Simulation summary

* ScSi(010)/Si(001) interface with As substituted for Si, 1.69×10¹⁴ per cm²: HSE06 (remark: a lone dopant may differ; an idealized interface; the same calculation in r2SCAN failed its lab check) energy difference ΔE for Si-site substitution in bulk-like Si, measured from the main interface site 1.64 eV, energy for Si-site substitution in the third atomic layer of Si with respect to the main interfacial site 1.65 eV, site energy w.r.t. the main interface site (substitutional, 1st Si atomic layer) 0.00 eV, energy at the Si site in bulk ScSi relative to the main interface site 0.47 eV
* C in place of N at the interface of TiN(111) on GaN(10-10), 3.03×10¹⁴ per cm²: HSE06 (remark: the contact is strongly strained; a lone dopant may differ; an idealized interface; the same calculation in r2SCAN failed its lab check on Si and Ge) energy at the N site in bulk GaN relative to the main interface site 1.82 eV, energy of the impurity replacing N in the third atomic layer of GaN with respect to the main interface site 1.11 eV, energy of the impurity replacing N in the third atomic layer of TiN with respect to the main interface site 0.00 eV, energy at the N site in bulk TiN relative to the main interface site -0.72 eV
* interstitial Cu at the Si0.5Ge0.5/Ge(001) interface, 1.55×10¹⁴ per cm²: r²SCAN (remark: another sort of site lies lower; the alloy is an ordered stand-in) interstitial energy in the germanium interior with respect to the main interface site 0.39 eV, energy difference ΔE for Ge-site substitution in bulk-like Ge, measured from the main interface site -0.16 eV, relative energy (Ge site in the 2nd Ge atomic layer vs. main interface site) -0.08 eV, energy of an interstitial at the interface relative to the main interface site 0.00 eV, E_rel of an interstitial in the Si0.5Ge0.5 interior vs. the main interface site -0.02 eV
* As in place of Si at the interface of C54-TiSi2(010) on Si(001), 1.35×10¹⁴ per cm²: r²SCAN (remark: the contact is strongly strained; an idealized interface; this method failed its lab check) energy difference ΔE for Si-site substitution in bulk-like Si, measured from the main interface site 0.93 eV, energy at the substitutional site in the seventh Si atomic layer relative to the main interface site 0.83 eV, energy for Si-site substitution in the third atomic layer of Si with respect to the main interfacial site 0.18 eV, site energy w.r.t. the main interface site (substitutional, 1st Si atomic layer) 0.14 eV, relative energy of a dopant substituting for Si in the 2nd atomic layer of C54 TiSi2 (main interface site = 0) 0.00 eV, energy relative to the main interface site for a dopant substituting for Si in the 3rd atomic layer of C54-TiSi2 0.18 eV
* substitutional C on Ge or Si sites at the Si0.5Ge0.5/Si(001) interface, 1.69×10¹⁴ per cm²: HSE06 (remark: the alloy is an ordered stand-in) energy difference ΔE for Si-site substitution in bulk-like Si, measured from the main interface site 0.04 eV, energy for Si-site substitution in the third atomic layer of Si with respect to the main interfacial site 0.00 eV, relative energy (Si site in the 2nd Si atomic layer vs. main interface site) 0.00 eV, energy at the Ge site in bulk Si0.5Ge0.5 relative to the main interface site 0.20 eV
* nitrogen occupying Ge or Si lattice sites at the interface of germanium on (110)-oriented silicon, 1.59×10¹⁴ per cm²: HSE06 (remark: another sort of site lies lower) energy difference ΔE for Si-site substitution in bulk-like Si, measured from the main interface site 0.17 eV, energy of an interstitial at the interface relative to the main interface site -0.30 eV, relative energy (Si site in the 2nd Si atomic layer vs. main interface site) 0.09 eV, site energy w.r.t. the main interface site (substitutional, 1st Si atomic layer) 0.00 eV, energy difference ΔE for Ge-site substitution in bulk-like Ge, measured from the main interface site 0.59 eV
* substitutional Sb on Ge or Si sites at the Si0.75Ge0.25/Si(110) interface, 1.19×10¹⁴ per cm²: r²SCAN (remark: the alloy is an ordered stand-in) energy at the Si site in bulk Si0.75Ge0.25 relative to the main interface site 0.01 eV, energy at the Ge site in bulk Si0.75Ge0.25 relative to the main interface site 0.00 eV
* substitutional In on Ge or Si sites at the Si0.5Ge0.5/Ge(001) interface, 1.55×10¹⁴ per cm²: r²SCAN (remark: the alloy is an ordered stand-in) energy difference ΔE for Ge-site substitution in bulk-like Ge, measured from the main interface site -0.02 eV, energy at the substitutional site in the sixth Ge atomic layer relative to the main interface site -0.01 eV, energy for Ge-site substitution in the third atomic layer of Ge with respect to the main interfacial site 0.00 eV, relative energy (Ge site in the 2nd Ge atomic layer vs. main interface site) 0.01 eV, site energy w.r.t. the main interface site (substitutional, 1st Ge atomic layer) 0.08 eV, energy on the Ge site in the first atomic layer of Si0.5Ge0.5 relative to the main interface site 0.11 eV
* Ga substituting for Si at the interface between Ti3SiC2(0001) and 4H-SiC(0001), 3.05×10¹⁴ per cm²: HSE06 (remark: a lone dopant may differ; an idealized interface; the same calculation in r2SCAN failed its lab check on Si and Ge) energy cost of moving the impurity from the main interface site to an Si site deep inside the 4H polytype of SiC 1.30 eV, energy relative to the main interface site for a dopant substituting for Si in the 3rd atomic layer of 4H-SiC 0.31 eV, relative energy of the substitutional impurity on the Si site in the 1st atomic layer of 4H-SiC (main interface site = 0) 0.00 eV, energy at the Si site in bulk Ti3SiC2 relative to the main interface site -1.34 eV
* C in place of N at the interface of Pt(001) on GaN(0001), 1.42×10¹⁴ per cm²: HSE06 (remark: an idealized interface; the same calculation in r2SCAN failed its lab check on Si and Ge) energy at the N site in bulk GaN relative to the main interface site 1.00 eV, energy on the N site in the fourth atomic layer of GaN relative to the main interface site 0.66 eV, energy at the N site in the second atomic layer of GaN relative to the main interface site 0.00 eV
* TiN(001)/Si(001), H interstitial at the interface, 1.35×10¹⁴ per cm²: HSE06 (remark: the contact is strongly strained; an idealized interface; the same calculation in r2SCAN failed its lab check) interstitial energy in the silicon interior with respect to the main interface site 1.99 eV, energy of an interstitial at the interface relative to the main interface site 0.00 eV, E_rel of an interstitial in the TiN interior vs. the main interface site 2.32 eV
* NiSi(100)/Si(111) interface with As substituted for Si, 1.3×10¹⁴ per cm²: r²SCAN (remark: a nearly equal site gives another shift; the contact is strongly strained; an idealized interface; this method failed its lab check) energy difference ΔE for Si-site substitution in bulk-like Si, measured from the main interface site 0.51 eV, energy at the substitutional site in the sixth Si atomic layer relative to the main interface site 0.40 eV, energy for Si-site substitution in the third atomic layer of Si with respect to the main interfacial site 0.10 eV, site energy w.r.t. the main interface site (substitutional, 1st Si atomic layer) 0.00 eV, energy at the Si site in bulk NiSi relative to the main interface site 0.64 eV